DFT results

Calculations on Cu3TeI (space group Pmm2) with r²SCAN+rVV10 yield a density of 6.56 g/cm³, an energy relative to competing phases of 191 meV atom⁻¹ and a cohesive energy of 3.20 eV per atom.

With rev-vdW-DF2, we obtain for hexagonal Li3Pd2Pt (space group P-6m2) a net spin moment of 0.00 μB/atom.

With r²SCAN+rVV10, we obtain for rhombohedral SnSb2Te (space group R3m) a volume-normalized absorption cross-section of a small spherical particle in water, averaged over λ = 400–700 nm of 8.1 μm² per μm³.

With r²SCAN, we obtain for Chevrel-phase lead molybdenum sulfide (remark: the magnetic order is undecided) a largest local moment of 0.13 Bohr magnetons, a magnetic polarization J of 0.06 T, an absolute spin polarisation at the Fermi level of 11 % and an energy change from FM to the most stable non-FM ordering of 1 meV per magnetic atom.

With PBE0, we obtain for orthorhombic Li5OBr3 (space group Immm) a calculated band-gap energy of 6.50 eV.

With HSE06, we obtain for trigonal TlPbBiF6 (space group P3m1) a calculated band-gap energy of 4.63 eV.

Calculations on tetragonal lithium digermanate (space group P4/nmm) with r²SCAN yield a cell volume per atom of 10.3 Å³/atom.

Calculations on tetragonal Ba2UO2Br2F4 (space group I4/mmm) with r²SCAN yield a net spin moment of 0.00 μB/atom.